Crystal, Symmetry, System, Functional, Mean atomic volume [Å3/atom]
LiAg2, P-62m, -, MACE-MPA-0 (machine-learned potential), 17
hexagonal Mo1 Nb1 Se4, P-6m2, -1.2% biaxial strain in the (0001) plane, rev-vdW-DF2, 21